Crystal	Space group	Case	Method	Result
Ga7AlAs8	F-43m	Ni on Al's site, an ordered alloy	r²SCAN	nearest-neighbour Ni–As distance, charge state 0 2.34 angstrom; Ni displacement from the ideal lattice site, charge state 0 0.05 angstrom; nearest-neighbour Ni–As distance, charge state -1 2.33 angstrom; Ni displacement from the ideal lattice site, charge state -1 0.07 angstrom; nearest-neighbour Ni–As distance, charge state -2 2.29 angstrom; Ni displacement from the ideal lattice site, charge state -2 0.07 angstrom
cubic Al8SbAs7	F-43m	Ni at an interstitial site, alloy with ordered site occupancies	r²SCAN	nearest-neighbour Ni–As distance, charge state +1 2.34 angstrom